First-principles data

Q: What does r2SCAN meta-GGA give for an In atom (neighbours O at 2.06, 2.11, 2.14, 2.20 and 2.24 Å; nearest metal Zn at 2.94 Å; 4.86 Å from the defect) at an O vacancy (charge +1; the missing O was bonded to 1 In and 2 Ga; nearest metals Ga at 1.5 Å, Ga at 1.8 Å, In at 2.2 Å, Ga at 3.4 Å and In at 3.4 Å) in amorphous indium gallium zinc oxide with an atomic ratio of In:Ga:Zn = 1:4:1 (remark: a learned potential made the glass; this form is never the stable one in HSE06)?
A: The atomic s spin population ρs in the PAW sphere is 0.002 electrons, the α minus β p-electron population in the atom's PAW sphere is 0.001 electrons and the net spin of d character in the atom's projector augmented-wave sphere is 0.001 electrons.

Task: estimate the r2SCAN meta-GGA result for an In atom (neighbours O at 2.09, 2.10, 2.15, 2.29, 2.29 and 2.43 Å; nearest metal Zn at 2.98 Å; 4.87 Å from the defect) at an O vacancy holding one H (charge 0; as H on metal; the missing O was bonded to 2 Ga and 1 Zn; nearest metals Ga at 1.8 Å, Ga at 2.0 Å, Zn at 2.3 Å, In at 3.4 Å and In at 3.9 Å) in amorphous InGaZnO4 with a low mass density of 5.24 g cm⁻³ (remark: a learned potential made the glass; it may ionize in a larger cell; this form is never the stable one in HSE06).
Answer: atomic s spin population ρs in the PAW sphere 0.004 electrons, α minus β p-electron population in the atom's PAW sphere 0.002 electrons and net spin of d character in the atom's projector augmented-wave sphere 0.001 electrons

Q: What does r2SCAN meta-GGA give for a Ga atom (neighbours O at 1.89, 1.89, 1.93, 2.00 and 2.11 Å; nearest metal Ga at 2.99 Å; 2.66 Å from the defect) at interstitial H (charge 0; as H on metal; nearest metals Zn at 1.8 Å, Ga at 2.6 Å, Ga at 2.7 Å, Ga at 2.9 Å and Zn at 3.1 Å) in amorphous indium gallium zinc oxide with an atomic ratio of In:Ga:Zn = 2:3:1 (remark: a learned potential made the glass; this form is never the stable one in HSE06)?
A: The atomic s spin population ρs in the PAW sphere is -0.002 electrons, the α minus β p-electron population in the atom's PAW sphere is -0.002 electrons and the net spin of d character in the atom's projector augmented-wave sphere is 0.000 electrons.

Task: estimate the r2SCAN meta-GGA result for a Zn atom (neighbours O at 1.93, 1.94, 1.96 and 1.99 Å; nearest metal Ga at 3.02 Å; 4.93 Å from the defect) at an O vacancy (charge +1; the missing O was bonded to 2 Ga and 2 Zn; nearest metals Ga at 2.2 Å, Ga at 2.3 Å, Zn at 2.4 Å, Zn at 2.6 Å and Ga at 3.5 Å) in amorphous GaZnO_x (Ga/Zn = 2/1) (remark: a learned potential made the glass; this form is never the stable one in HSE06).
Answer: atomic s spin population ρs in the PAW sphere 0.002 electrons, α minus β p-electron population in the atom's PAW sphere 0.002 electrons and net spin of d character in the atom's projector augmented-wave sphere 0.002 electrons

Q: What does r2SCAN meta-GGA give for an O atom (neighbours Ga at 1.90 Å (which has 3 O), Ga at 1.93 Å (4 O), Zn at 2.11 Å (4 O), Ga at 2.21 Å (5 O); 2.8 Å from the defect) at an O vacancy (charge +1; the missing O was bonded to 1 Ga and 3 Zn; nearest metals Zn at 1.4 Å, Ga at 1.6 Å, Ga at 3.2 Å, Zn at 3.2 Å and Ga at 3.6 Å) in amorphous indium gallium zinc oxide with an atomic ratio of In:Ga:Zn = 1:3:2 (remark: a learned potential made the glass; this form is never the stable one in HSE06)?
A: The atomic s spin population ρs in the PAW sphere is 0.004 electrons and the α minus β p-electron population in the atom's PAW sphere is 0.048 electrons.

Q: What does LAK on r2SCAN geometries give for a Zn atom (neighbours O at 1.93, 1.97 and 1.99 Å; nearest metal Zn at 2.85 Å; 1.74 Å from the defect) with the most spin in its sphere at an O vacancy (charge +1; the missing O was bonded to 2 In and 1 Zn; nearest metals Zn at 1.7 Å, In at 2.1 Å, In at 2.1 Å, Zn at 2.9 Å and Zn at 3.2 Å) in amorphous InZnO_x (In/Zn = 1/2) (remark: a learned potential made the glass; this form is never the stable one in HSE06)?
A: The atomic s spin population ρs in the PAW sphere is 0.037 electrons, the α minus β p-electron population in the atom's PAW sphere is 0.043 electrons and the net spin of d character in the atom's projector augmented-wave sphere is 0.003 electrons.

Task: estimate the HSE06 on r2SCAN geometries result for an In atom (neighbours O at 2.06, 2.08, 2.08, 2.18 and 2.22 Å; nearest metal Zn at 2.94 Å; 6.5 Å from the defect) at an O vacancy holding one H (charge 0; as H on metal; the missing O was bonded to 1 In and 2 Zn; nearest metals Zn at 1.8 Å, In at 2.2 Å, Zn at 2.5 Å, Zn at 2.8 Å and Zn at 3.0 Å) in amorphous In-Ga-Zn oxide (In:Ga:Zn = 1:3:6) (remark: a learned potential made the glass; it may ionize in a larger cell; this form is never the stable one in HSE06).
Answer: atomic s spin population ρs in the PAW sphere 0.004 electrons, α minus β p-electron population in the atom's PAW sphere 0.000 electrons and net spin of d character in the atom's projector augmented-wave sphere 0.000 electrons

Q: What does HSE06 on r2SCAN geometries give for a Ga atom (neighbours O at 1.83, 1.93, 1.93 and 2.21 Å; H at 1.61 Å; nearest metal Ga at 3.03 Å; 1.61 Å from the defect) at an O vacancy holding one H (charge 0; as H on metal; the missing O was bonded to 1 In and 3 Ga; nearest metals Ga at 2.1 Å, In at 2.1 Å, Ga at 2.3 Å, Ga at 2.4 Å and Ga at 3.3 Å) in amorphous In-Ga oxide (In:Ga = 1:2) (remark: a learned potential made the glass; this form is never the stable one in HSE06)?
A: The atomic s spin population ρs in the PAW sphere is 0.039 electrons, the α minus β p-electron population in the atom's PAW sphere is 0.040 electrons and the net spin of d character in the atom's projector augmented-wave sphere is 0.004 electrons.

Q: What does LAK on r2SCAN geometries give for an O atom (neighbours In at 2.08 Å (which has 3 O), In at 2.12 Å (5 O), In at 2.29 Å (6 O); 2.53 Å from the defect) at an O vacancy (charge +1; the missing O was bonded to 4 In; nearest metals In at 1.7 Å, In at 2.4 Å, In at 2.5 Å, In at 2.8 Å and Zn at 3.6 Å) in amorphous In-Zn oxide (In:Zn = 2:1) (remark: a learned potential made the glass; it may ionize in a larger cell; this form is never the stable one in HSE06)?
A: The atomic s spin population ρs in the PAW sphere is 0.004 electrons and the α minus β p-electron population in the atom's PAW sphere is 0.063 electrons.

Task: estimate the r2SCAN meta-GGA result for an In atom (neighbours O at 2.03, 2.04, 2.09 and 2.15 Å; nearest metal In at 3.22 Å; 2.35 Å from the defect) at an O vacancy (charge +1; the missing O was bonded to 2 In and 2 Zn; nearest metals Zn at 1.7 Å, In at 2.1 Å, Zn at 2.3 Å, In at 2.4 Å and In at 3.8 Å) in amorphous indium gallium zinc oxide with an atomic ratio of In:Ga:Zn = 3:1:1 (remark: a learned potential made the glass; it may ionize in a larger cell; this form is never the stable one in HSE06).
Answer: atomic s spin population ρs in the PAW sphere 0.003 electrons, α minus β p-electron population in the atom's PAW sphere -0.001 electrons and net spin of d character in the atom's projector augmented-wave sphere 0.000 electrons

Q: What does r2SCAN meta-GGA give for a Ga atom (neighbours O at 1.79, 1.81 and 1.82 Å; nearest metal In at 2.85 Å; 1.85 Å from the defect) with the most spin in its sphere at an O vacancy (charge +1; the missing O was bonded to 1 In and 2 Ga; nearest metals Ga at 1.8 Å, In at 2.3 Å, Ga at 3.0 Å, Zn at 3.1 Å and Ga at 3.4 Å) in amorphous indium gallium zinc oxide with an atomic ratio of In:Ga:Zn = 1:1:2 (remark: a learned potential made the glass; it may ionize in a larger cell; this form is never the stable one in HSE06)?
A: The atomic s spin population ρs in the PAW sphere is 0.055 electrons, the α minus β p-electron population in the atom's PAW sphere is 0.066 electrons and the net spin of d character in the atom's projector augmented-wave sphere is 0.012 electrons.

Task: estimate the HSE06 on r2SCAN geometries result for a Zn atom (neighbours O at 1.92, 2.01, 2.05 and 2.14 Å; nearest metal Ga at 2.82 Å; 1.84 Å from the defect) at an O vacancy (charge +1; the missing O was bonded to 1 In and 2 Zn; nearest metals Zn at 1.8 Å, In at 1.8 Å, Zn at 1.9 Å, Ga at 3.5 Å and Ga at 3.7 Å) in amorphous In-Ga-Zn oxide (In:Ga:Zn = 1:2:1) (remark: a learned potential made the glass; this form is never the stable one in HSE06).
Answer: atomic s spin population ρs in the PAW sphere 0.012 electrons, α minus β p-electron population in the atom's PAW sphere 0.012 electrons and net spin of d character in the atom's projector augmented-wave sphere 0.009 electrons

Q: What does r2SCAN meta-GGA give for an O atom (neighbours Ga at 1.82 Å (which has 4 O), Zn at 1.87 Å (4 O), Zn at 1.95 Å (5 O); 2.42 Å from the defect) at interstitial H (charge 0; as H on metal; nearest metals Zn at 1.6 Å, Zn at 1.8 Å, Zn at 2.4 Å, Zn at 3.2 Å and Zn at 3.3 Å) in amorphous indium gallium zinc oxide with an atomic ratio of In:Ga:Zn = 5:1:6 (remark: a learned potential made the glass; the structure isn't a minimum in HSE06; this form is never the stable one in HSE06)?
A: The atomic s spin population ρs in the PAW sphere is 0.004 electrons and the α minus β p-electron population in the atom's PAW sphere is 0.113 electrons.

Q: What does LAK on r2SCAN geometries give for an In atom (neighbours O at 2.14, 2.18, 2.19, 2.22, 2.24 and 2.38 Å; nearest metal Zn at 3.00 Å; 4.98 Å from the defect) at an O vacancy (charge +1; the missing O was bonded to 2 In and 1 Ga; nearest metals In at 1.5 Å, Ga at 2.6 Å, In at 2.7 Å, Zn at 3.2 Å and In at 4.7 Å) in amorphous In-Ga-Zn oxide (In:Ga:Zn = 4:1:1) (remark: a learned potential made the glass; this form is never the stable one in HSE06)?
A: The atomic s spin population ρs in the PAW sphere is 0.002 electrons, the α minus β p-electron population in the atom's PAW sphere is 0.001 electrons and the net spin of d character in the atom's projector augmented-wave sphere is 0.001 electrons.

Q: What does LAK on r2SCAN geometries give for an In atom (neighbours O at 2.07, 2.10, 2.21, 2.21 and 2.27 Å; nearest metal Zn at 3.37 Å; 4.42 Å from the defect) at an O vacancy (charge +1; the missing O was bonded to 2 In and 2 Zn; nearest metals In at 1.8 Å, In at 2.3 Å, Zn at 2.5 Å, Zn at 2.9 Å and Zn at 2.9 Å) in amorphous InZnO_x (In/Zn = 1/3) (remark: a learned potential made the glass; it may ionize in a larger cell; this form is never the stable one in HSE06)?
A: The atomic s spin population ρs in the PAW sphere is 0.002 electrons, the α minus β p-electron population in the atom's PAW sphere is 0.000 electrons and the net spin of d character in the atom's projector augmented-wave sphere is 0.000 electrons.

Task: estimate the HSE06 on r2SCAN geometries result for an O atom (neighbours Zn at 1.96 Å (which has 4 O), Zn at 1.98 Å (4 O), Zn at 1.98 Å (4 O), Zn at 2.07 Å (4 O); 2.46 Å from the defect) with the most spin in its sphere at interstitial H (charge 0; as H on metal; nearest metals Zn at 1.7 Å, Zn at 1.8 Å, Zn at 3.1 Å, Zn at 3.3 Å and Ga at 3.3 Å) in amorphous Ga-Zn oxide (Ga:Zn = 1:5) (remark: a learned potential made the glass; the structure isn't a minimum in HSE06; this form is never the stable one in HSE06).
Answer: atomic s spin population ρs in the PAW sphere 0.005 electrons and α minus β p-electron population in the atom's PAW sphere 0.223 electrons

Task: estimate the HSE06 on r2SCAN geometries result for a Ga atom (neighbours O at 1.85, 1.88, 1.91, 1.97 and 2.02 Å; nearest metal Ga at 2.84 Å; 5.26 Å from the defect) at an O vacancy (charge +1; the missing O was bonded to 3 Ga; nearest metals Ga at 1.8 Å, Ga at 2.1 Å, Ga at 3.0 Å, Ga at 3.2 Å and Ga at 3.3 Å) in non-crystalline Ga2O3 (remark: a learned potential made the glass; this form is never the stable one in HSE06).
Answer: atomic s spin population ρs in the PAW sphere 0.001 electrons, α minus β p-electron population in the atom's PAW sphere 0.002 electrons and net spin of d character in the atom's projector augmented-wave sphere 0.001 electrons

Task: estimate the LAK on r2SCAN geometries result for a Ga atom (neighbours O at 1.80, 1.85 and 1.87 Å; nearest metal Zn at 2.78 Å; 1.67 Å from the defect) with the most spin in its sphere at an O vacancy (charge +1; the missing O was bonded to 2 In and 1 Ga; nearest metals Ga at 1.7 Å, In at 2.2 Å, In at 2.4 Å, Ga at 3.2 Å and Zn at 3.4 Å) in amorphous In-Ga-Zn oxide (In:Ga:Zn = 3:1:2) (remark: a learned potential made the glass; it may ionize in a larger cell; this form is never the stable one in HSE06).
Answer: atomic s spin population ρs in the PAW sphere 0.066 electrons, α minus β p-electron population in the atom's PAW sphere 0.088 electrons and net spin of d character in the atom's projector augmented-wave sphere 0.011 electrons

Q: What does HSE06 on r2SCAN geometries give for a Ga atom (neighbours O at 1.77, 1.84 and 1.93 Å; nearest metal Ga at 2.82 Å; 1.97 Å from the defect) with the most spin in its sphere at an O vacancy (charge +1; the missing O was bonded to 1 In and 2 Ga; nearest metals Ga at 1.5 Å, Ga at 2.0 Å, In at 2.5 Å, Ga at 3.3 Å and Ga at 3.6 Å) in amorphous In-Ga oxide (In:Ga = 1:5) (remark: a learned potential made the glass; this form is never the stable one in HSE06)?
A: The atomic s spin population ρs in the PAW sphere is 0.067 electrons, the α minus β p-electron population in the atom's PAW sphere is 0.097 electrons and the net spin of d character in the atom's projector augmented-wave sphere is 0.013 electrons.

Q: What does HSE06 on r2SCAN geometries give for an H atom (neighbours Zn at 2.03 Å (which has 4 O), Zn at 2.06 Å (4 O); nearest O at 2.22 and 2.51 Å) with the most spin in its sphere at interstitial H (charge 0; as H on metal; nearest metals Zn at 2.0 Å, Zn at 2.1 Å, Ga at 2.8 Å, Zn at 2.9 Å and Ga at 3.0 Å) in amorphous indium gallium zinc oxide with an atomic ratio of In:Ga:Zn = 2:2:1 (remark: a learned potential made the glass; this form is never the stable one in HSE06)?
A: The atomic s spin population ρs in the PAW sphere is 0.316 electrons.

Task: estimate the HSE06 on r2SCAN geometries result for a Ga atom (neighbours O at 1.81, 1.82 and 1.90 Å; nearest metal Zn at 2.72 Å; 1.73 Å from the defect) with the most spin in its sphere at an O vacancy holding one H (charge 0; as H on metal; the missing O was bonded to 2 Ga and 2 Zn; nearest metals Ga at 1.6 Å, Ga at 1.7 Å, Zn at 2.1 Å, Zn at 2.4 Å and Zn at 2.9 Å) in amorphous GaZnO_x (Ga/Zn = 1/1) (remark: a learned potential made the glass; this form is never the stable one in HSE06).
Answer: atomic s spin population ρs in the PAW sphere 0.043 electrons, α minus β p-electron population in the atom's PAW sphere 0.055 electrons and net spin of d character in the atom's projector augmented-wave sphere 0.013 electrons

Task: estimate the r2SCAN meta-GGA result for a Ga atom (neighbours O at 1.84, 1.86, 1.91 and 1.93 Å; nearest metal Ga at 3.23 Å; 4.41 Å from the defect) at an O vacancy (charge +1; the missing O was bonded to 3 In and 1 Ga; nearest metals Ga at 1.8 Å, In at 2.3 Å, In at 2.6 Å, In at 2.7 Å and Ga at 3.6 Å) in amorphous InGaO_x (In/Ga = 1/1) (remark: a learned potential made the glass; this form is never the stable one in HSE06).
Answer: atomic s spin population ρs in the PAW sphere 0.005 electrons, α minus β p-electron population in the atom's PAW sphere 0.005 electrons and net spin of d character in the atom's projector augmented-wave sphere 0.002 electrons

Task: estimate the r2SCAN meta-GGA result for an In atom (neighbours O at 2.10, 2.15, 2.15 and 2.21 Å; nearest metal In at 2.90 Å; 4.79 Å from the defect) with the most spin in its sphere at an O vacancy holding one H (charge 0; as H on metal; the missing O was bonded to 2 In and 2 Ga; nearest metals Ga at 2.0 Å, In at 2.3 Å, Ga at 2.4 Å, In at 2.4 Å and Ga at 3.4 Å) in amorphous InGaO_x (In/Ga = 3/1) (remark: a learned potential made the glass; it may ionize in a larger cell; this form is never the stable one in HSE06).
Answer: atomic s spin population ρs in the PAW sphere 0.122 electrons, α minus β p-electron population in the atom's PAW sphere 0.093 electrons and net spin of d character in the atom's projector augmented-wave sphere 0.005 electrons

Task: estimate the HSE06 on r2SCAN geometries result for an In atom (neighbours O at 2.05, 2.07, 2.09 and 2.13 Å; nearest metal In at 3.11 Å; 2.18 Å from the defect) at an O vacancy (charge +1; the missing O was bonded to 3 In; nearest metals In at 2.2 Å, In at 2.2 Å, In at 2.4 Å, Zn at 3.2 Å and Zn at 3.4 Å) in amorphous InZnO_x (In/Zn = 1/1) (remark: a learned potential made the glass; it may ionize in a larger cell; this form is never the stable one in HSE06).
Answer: atomic s spin population ρs in the PAW sphere 0.045 electrons, α minus β p-electron population in the atom's PAW sphere 0.030 electrons and net spin of d character in the atom's projector augmented-wave sphere 0.013 electrons

Q: What does LAK on r2SCAN geometries give for an In atom (neighbours O at 2.06, 2.09, 2.17, 2.17 and 2.46 Å; nearest metal Ga at 3.11 Å; 3.68 Å from the defect) at an O vacancy holding one H (charge 0; as H on metal; the missing O was bonded to 2 In and 1 Ga; nearest metals In at 1.9 Å, In at 2.0 Å, Ga at 2.7 Å, In at 3.4 Å and In at 3.6 Å) in amorphous InGaO_x (In/Ga = 2/1) (remark: a learned potential made the glass; it may ionize in a larger cell; this form is never the stable one in HSE06)?
A: The atomic s spin population ρs in the PAW sphere is 0.005 electrons, the α minus β p-electron population in the atom's PAW sphere is 0.014 electrons and the net spin of d character in the atom's projector augmented-wave sphere is 0.009 electrons.

Task: estimate the HSE06 on r2SCAN geometries result for an In atom (neighbours O at 2.09, 2.13, 2.13, 2.14 and 2.18 Å; nearest metal Zn at 3.02 Å; 2.79 Å from the defect) at interstitial H (charge 0; as H on metal; nearest metals Zn at 1.7 Å, In at 2.0 Å, Zn at 2.7 Å, In at 2.8 Å and Zn at 3.2 Å) in amorphous indium gallium zinc oxide with an atomic ratio of In:Ga:Zn = 1:1:4 (remark: a learned potential made the glass; the structure isn't a minimum in HSE06; this form is never the stable one in HSE06).
Answer: atomic s spin population ρs in the PAW sphere -0.002 electrons, α minus β p-electron population in the atom's PAW sphere -0.003 electrons and net spin of d character in the atom's projector augmented-wave sphere -0.001 electrons

Task: estimate the r2SCAN meta-GGA result for an In atom (neighbours O at 2.13, 2.20, 2.21, 2.26, 2.26 and 2.33 Å; nearest metal Zn at 3.10 Å; 4.94 Å from the defect) at an O vacancy (charge +1; the missing O was bonded to 3 In and 1 Zn; nearest metals Zn at 2.0 Å, In at 2.1 Å, In at 2.5 Å, In at 3.0 Å and Zn at 3.6 Å) in amorphous indium gallium zinc oxide with an atomic ratio of In:Ga:Zn = 4:2:3 (remark: a learned potential made the glass; it may ionize in a larger cell; this form is never the stable one in HSE06).
Answer: atomic s spin population ρs in the PAW sphere 0.007 electrons, α minus β p-electron population in the atom's PAW sphere 0.003 electrons and net spin of d character in the atom's projector augmented-wave sphere 0.001 electrons